- BaFeTeO6 (space group No. 149): r2SCANh calculated gap between filled and empty levels 2.160 eV, largest spin moment on one atom 1.889 μB
- Ga3AlPSb3 (space group No. 25), neutral P vacancy, supercell size: 32 atoms: PBEsol calculated gap between filled and empty levels 0.000 eV
- CuAsSe2 (space group No. 62), substitutional Mn impurity at the Cu site, 25% Mn substitution: B3PW91 (remark: doubtful: the moment doesn't fit the electron count, so bands are partly filled on this k-mesh) calculated gap between filled and empty levels 0.000 eV, net spin moment of the cell 4.5 μB, largest spin moment on one atom 4.353 μB
- Ga8Te2Se5S (space group No. 1), substitutional As impurity at the Te site (site 2 of 2), 1 out of 4: HSE06+D3(BJ) calculated gap between filled and empty levels 0.000 eV